Crystal, Symmetry, System, Theory, Remark, Energy of substitution [eV]
tetragonal MgLa2Al7, P-4m2, "Ga incorporated on the Al sublattice (site 1 of 5), on 1 of 28 sublattice sites", DFT-r2SCAN, -, -0.16
MgLaSn, P63/mmc, "In substituting for Mg, 1 in 12", DFT-r2SCAN, -, 0.06
Ga2AlAsSb2, Pm, "Si substituting for Ga (site 3 of 4), 1 in 8", SevenNet-0 (machine-learned potential), -, 0.77
RhSbS3, -, "Sn incorporated on the Rh sublattice in a sheet, on 1 of 8 sublattice sites", DFT (LDA), doubtful: it includes the strain energy of another functional's geometry, 0.51
monoclinic Sc6Ru5Fe, C2/m, "Ni incorporated on the Ru sublattice (site 1 of 3), on 1 of 10 sublattice sites", DFT-HSE06, doubtful: it includes the strain energy of another functional's geometry, 0.00
Pd3In, Pm-3m, "Be substituting for In, 1 in 8", DFT-r2SCAN, -, 1.68
La6SiGe2Se3, P-1, "Sn substituting for Ge, 1 in 6", optB88-vdW, doubtful: it includes the strain energy of another functional's geometry, 0.58
Ti2GeO6, C2/c, "Ga substituting for Ge, 1 in 4", DFT-HSE06, doubtful: it includes the strain energy of another functional's geometry, 2.84